According to r2SCAN+rVV10, BeHg₃S₄ (space group R-3) has a formation energy of -0.37 eV per atom.

At the r²SCAN level, BeSi3O (space group P1) shows a formation energy of -0.89 eV per atom.

According to r2SCAN+rVV10, AgNbS₄Si (space group Pm) has a formation energy of -0.83 eV per atom.

At the r2SCAN+rVV10 level, NiSb₂Te₅ (space group R-3m) shows a formation energy of -0.11 eV per atom.

According to r²SCAN, BCoZn (space group Cmcm) has a formation energy of -0.11 eV per atom.

According to r2SCAN+rVV10, NbVS3 (space group P-6m2) has a formation energy of -1.19 eV per atom.

According to r2SCAN+rVV10, AgMg₃Sb₃ (space group P4/nmm) has a formation energy of -0.19 eV per atom.

According to r²SCAN, Ge₃LaSc₂ (space group Pnma) has a formation energy of -0.80 eV per atom.

At the r2SCAN+rVV10 level, SrTe (space group I-43m) shows a formation energy of -1.79 eV per atom.

According to r²SCAN, Mo₂O₇Sr (space group Ama2) has a formation energy of -2.43 eV per atom.

According to r2SCAN+rVV10, AgRuS₃ (space group P2₁) has a formation energy of -0.44 eV per atom.

According to r²SCAN, Ge₅Ti (space group Cmcm) has a formation energy of -0.02 eV per atom.

At the r²SCAN level, O₅Rh₂Zn (space group Pnma) shows a formation energy of -1.06 eV per atom.

According to r²SCAN, B₃KSi (space group R-3m) has a formation energy of -0.10 eV per atom.

At the r²SCAN level, K2NiF4-type Ba₂O₄Ru (space group I4/mmm) shows a formation energy of -2.26 eV per atom.

According to r2SCAN+rVV10, AuOSb (space group Pcca) has a formation energy of -0.53 eV per atom.

According to HSEsol, HgLi₄S₃ (space group C2/m) has a formation energy of -1.14 eV per atom.

At the r2SCAN+rVV10 level, As₂O₅Sn (space group C2/c) shows a formation energy of -1.44 eV per atom.

At the r2SCAN+rVV10 level, B₂CS₂Si (space group R3m) shows a formation energy of -0.41 eV per atom.

According to r2SCAN+rVV10, As₄CoFeRhSb (space group Cmc2₁) has a formation energy of -0.25 eV per atom.

According to r2SCAN+U, InMnO₅Y (space group Pnma) has a formation energy of -2.53 eV per atom.

At the r2SCAN+rVV10 level, As₂Ba₄Mn₂Te₃ (space group I4/mmm) shows a formation energy of -1.53 eV per atom.

According to r2SCAN+rVV10, BCoTe₃ (space group P2₁) has a formation energy of -0.04 eV per atom.

At the r²SCAN level, Co₂N₃NbSr (space group P2₁/c) shows a formation energy of -0.70 eV per atom.

According to r²SCAN, Rh2Sn6Ge (space group P-3m1) has a formation energy of -0.25 eV per atom.

According to r2SCAN+rVV10, Ta3Ir3Bi2 (space group P21/m) has a formation energy of -0.43 eV per atom.

At the r²SCAN level, Ni4Mn3Fe2Si3O16 (space group R3m) shows a formation energy of -2.00 eV per atom.

At the r2SCAN+U level, Fe₂O₆W (space group Aea2) shows a formation energy of -1.83 eV per atom.

At the r²SCAN level, AlCa₃Sb₄Sc (space group P-4m2) shows a formation energy of -0.73 eV per atom.

According to r²SCAN, BiO₄Re (space group Cmcm) has a formation energy of -1.58 eV per atom.

At the r²SCAN level, MnMo₂W₂ (space group R-3m) shows a formation energy of 0.08 eV per atom.

According to r²SCAN, Al₅FeRhRu₂ (space group Cmcm) has a formation energy of -0.72 eV per atom.